Calculated properties

sublimation 1/2 Ga2(C7H13N2)2(Me)4(s) → GaC9H19N2(g) (C7H13N2 has SMILES CC(C)[N-]C1=NCCC1), molecular crystal, SG P21/c, 2 f.u./primitive cell, hypothetical packing modeled on the Al analog by PBE0-D4//rev-vdW-DF2 (remark: the same calculation in rev-vdW-DF2 missed its lab check on differences between like compounds) => sublimation energy excluding zero-point and thermal contributions 117.4 kJ/mol, ΔH_sub(298 K) 110.6 kJ/mol
reduced-density amorphous InGaZnO₄ (ρ = 4.75 g cm⁻³), O atom (bonded to 1 Ga and 2 Zn; 3.73 Å from the defect) at interstitial H (charge -1; as a hydroxyl; nearest metals Ga at 2.4 Å, Ga at 2.5 Å, Zn at 2.5 Å, Zn at 3.2 Å and In at 3.4 Å) by r²SCAN (remark: such values missed their lab check; a learned potential made the glass; metals trap two of the electrons, and in HSE06 such forms are almost never as stable as charge +1; includes a lasting rearrangement of the glass) => ¹⁷O NMR quadrupolar coupling parameter C_Q 5.51 MHz, asymmetry parameter η of the electric field gradient tensor 0.18
gas-phase reaction SnH3(NEt2) → SnH3(NHEt) + C2H4 by ωB97M(2)//PBE0-D3(BJ) (remark: not checked against measurements) => one-step enthalpic barrier at 298 K 261.0 kJ/mol
an isolated pair of neutral C and Sc atoms, lowest electronic state found by scalar-relativistic r²SCAN => splitting between the two lowest-energy electron configurations found (R = 0.15 Å) 0.10 eV, splitting between the two lowest-energy electron configurations found (R = 0.2 Å) 0.06 eV, splitting between the two lowest-energy electron configurations found (R = 0.25 Å) 0.01 eV, splitting between the two lowest-energy electron configurations found (R = 0.3 Å) 0.32 eV, splitting between the two lowest-energy electron configurations found (R = 0.6 Å) 0.09 eV, splitting between the two lowest-energy electron configurations found (R = 0.7 Å) 0.56 eV
interstitial O₂ molecule in amorphous In-Ga-Zn oxide (In:Ga:Zn = 5:1:3), at a site beside a void where it rests at charge 0 as a triplet O2 molecule, with O bonded to Zn at 2.47 Å, In at 2.64 Å, and O bonded to Zn at 2.40 Å by HSE06 (remark: a learned potential made the glass; not checked against measurements, and a related check on crystals missed; one site in one model; includes a lasting rearrangement of the glass) => effective Hubbard correlation energy U of the defect 0.65 eV
amorphous SiO₂ with 4.1 OH groups/nm², C atom (in a molecule with no bond to the surface; bonded to 3 H and C) of intact adsorbed MeCHO, adsorbed at an areal density of 0.69/nm² by HSE06 ΔSCF on r²SCAN+rVV10 geometries (remark: not checked against measurements; one small patch, and a learned potential made the glass; the surface is metastable, as it has a lower form; at best metastable, as a reacted form is lower) => core-level C 1s binding-energy shift (relative to C bonded to 3 H and C in gaseous MeCHO) -0.17 eV
interstitial H near the interface of pseudomorphic Si on Si0.75Ge0.25(001), 1.3 Å from interface 1 into the Si, q = +1: bonded to 2 Si, q = -1: bonded to 1 Si by HSE06 (remark: one site in one model) => net spin moment, q = +1 0.00 Bohr magnetons, shortest bond length of the H atom, to Si, charge state +1 1.596 Å, IAO charge on the hydrogen atom (q = +1) -0.14 e
gas-phase reaction [InH2Et]2 → 2 InH2Et by PBE0-D3(BJ) (remark: not checked against measurements) => reaction enthalpy for dissociation at 298 K 106.9 kJ/mol, ΔS(298 K, 1 bar) for the reaction 193 J/(mol K)